Simulation summary

BaSrMgSe3 in No. 62 by r2SCAN+rVV10 => pressure coefficient of the band gap dE_g/dP -44.2 meV/GPa, calculated hydrostatic deformation potential of the gap (dE_g/dlnV) 1.91 eV, calculated rate of change of the minimum vertical gap with the natural logarithm of volume 1.91 eV, inverse volume compressibility 43.2 GPa
Au2SbS2 in C2/m by r2SCAN+rVV10 => pressure coefficient of the band gap dE_g/dP -137 meV/GPa, calculated hydrostatic deformation potential of the gap (dE_g/dlnV) 4.13 eV, calculated rate of change of the minimum vertical gap with the natural logarithm of volume 2.72 eV, inverse volume compressibility 30.1 GPa
C15H19ClO3 in No. 2 by r2SCAN+rVV10 => pressure coefficient of the band gap dE_g/dP -57.5 meV/GPa, calculated hydrostatic deformation potential of the gap (dE_g/dlnV) 0.53 eV, calculated rate of change of the minimum vertical gap with the natural logarithm of volume 0.50 eV, inverse volume compressibility 9.2 GPa
Ba2Gd2O5 in No. 99 by r2SCAN => pressure coefficient of the band gap dE_g/dP -36.4 meV/GPa, calculated hydrostatic deformation potential of the gap (dE_g/dlnV) 2.39 eV, calculated rate of change of the minimum vertical gap with the natural logarithm of volume 2.39 eV, logarithmic volume derivative of the magnetic moment 0.02, inverse volume compressibility 65.7 GPa
Sr2CrWO6 in No. 14 by r2SCAN+U => pressure coefficient of the band gap dE_g/dP -17.6 meV/GPa, calculated hydrostatic deformation potential of the gap (dE_g/dlnV) 3.17 eV, logarithmic volume derivative of the magnetic moment 0.37, inverse volume compressibility 180 GPa
iridium tetrafluoride in No. 43 by r2SCAN => pressure coefficient of the band gap dE_g/dP -12.9 meV/GPa, calculated hydrostatic deformation potential of the gap (dE_g/dlnV) 0.44 eV, calculated rate of change of the minimum vertical gap with the natural logarithm of volume -0.03 eV, logarithmic volume derivative of the magnetic moment 0.03, inverse volume compressibility 33.9 GPa
lithium triflate in No. 14 by r2SCAN+rVV10 => pressure coefficient of the band gap dE_g/dP 120 meV/GPa, calculated hydrostatic deformation potential of the gap (dE_g/dlnV) -2.05 eV, calculated rate of change of the minimum vertical gap with the natural logarithm of volume -2.08 eV, inverse volume compressibility 17.2 GPa
Ga3O3(AsO4) in No. 160 by r2SCAN => pressure coefficient of the band gap dE_g/dP 51.6 meV/GPa, calculated hydrostatic deformation potential of the gap (dE_g/dlnV) -8.23 eV, calculated rate of change of the minimum vertical gap with the natural logarithm of volume -7.59 eV, inverse volume compressibility 160 GPa
SiP in C2/m by r2SCAN+rVV10 => pressure coefficient of the band gap dE_g/dP -211 meV/GPa, calculated hydrostatic deformation potential of the gap (dE_g/dlnV) 4.62 eV, calculated rate of change of the minimum vertical gap with the natural logarithm of volume 4.85 eV, inverse volume compressibility 21.9 GPa
MgMnZrS4 in Imma by r2SCAN => pressure coefficient of the band gap dE_g/dP -48.3 meV/GPa, calculated hydrostatic deformation potential of the gap (dE_g/dlnV) 3.36 eV, calculated rate of change of the minimum vertical gap with the natural logarithm of volume 3.36 eV, logarithmic volume derivative of the magnetic moment 0.16, inverse volume compressibility 69.7 GPa
SrAgAsO4 in Cmcm by r2SCAN => pressure coefficient of the band gap dE_g/dP -1.3 meV/GPa, calculated hydrostatic deformation potential of the gap (dE_g/dlnV) 0.11 eV, calculated rate of change of the minimum vertical gap with the natural logarithm of volume -1.03 eV, inverse volume compressibility 85.5 GPa
NaCd2GaS4 in No. 121 by r2SCAN => pressure coefficient of the band gap dE_g/dP 51.6 meV/GPa, calculated hydrostatic deformation potential of the gap (dE_g/dlnV) -2.50 eV, calculated rate of change of the minimum vertical gap with the natural logarithm of volume -2.50 eV, inverse volume compressibility 48.5 GPa